Calculated properties

| formula | functional | remark | electron Schottky barrier [eV] | hole Schottky barrier [eV] |
|---|---|---|---|---|
| K(110) contact to AlP(110) | r2SCAN+rVV10 with HSE06 band edges | this method failed a lab check: a barrier's change between two metals on one substrate | 0.273 | 1.99 |
| film of ZrN on GaSb(110) | r2SCAN with HSE06 band edges | this method failed a lab check: a barrier's change between two contacts on one III–V crystal; this method failed a lab check: a barrier's change between two nitrides or other such compounds on Si or Ge | 0.594 | -0.0561 |
| Hf(0001) contact to InP(111)B | r2SCAN+rVV10 with HSE06 band edges | this method failed a lab check: a barrier's change between two metals on one substrate | 0.269 | 1.11 |
| P4/mmm TiAl(001) on Fm-3m CeO2(111) | r2SCAN+rVV10 with HSE06 band edges | this method failed a lab check: a barrier's change between two metals on one substrate | 0.704 | 2.77 |
| Fm-3m Ag(100) on I4/mmm Sr3Ti2O7(001) | r2SCAN+rVV10 with HSE06 band edges | this method failed a lab check: a barrier's change between two metals on one substrate | 1.15 | 2.31 |
| ZrSi2(001) contact to TiO2(112) [I41/amd] | r2SCAN+rVV10 with HSE06 band edges | this method failed a lab check: a barrier's change between two metals on one substrate | 0.141 | 3.45 |
| TaB2(0001) contact to PdF4(100) | r2SCAN+rVV10 with HSE06 band edges | this method failed a lab check: a barrier's change between two metals on one substrate | 1.51 | 1.45 |
| ZrS(001) contact to SrCN2(01-12) | r2SCAN+rVV10 with HSE06 band edges | this method failed a lab check: a barrier's change between two metals on one substrate | 1.58 | 2.83 |
| Pt(111) contact to Cs2TeCl6(111) | r2SCAN+rVV10 with HSE06 band edges | this method failed a lab check: a barrier's change between two metals on one substrate | 1.08 | 2.11 |
| P63/m Nb3Te4(10-10) on I-42d AgInS2(101) | r2SCAN+rVV10 with HSE06 band edges | this method failed a lab check: a barrier's change between two metals on one substrate | 0.570 | 0.883 |
| ErMg(110) contact to ZnSnF6(01-12) | r2SCAN+rVV10 with HSE06 band edges | this method failed a lab check: a barrier's change between two metals on one substrate; 4f levels left out | 0.665 | 5.66 |
| P63/mmc VP(10-10) on C2/m Lu2Si2O7(110) | r2SCAN+rVV10 with HSE06 band edges | this method failed a lab check: a barrier's change between two metals on one substrate | 2.45 | 4.27 |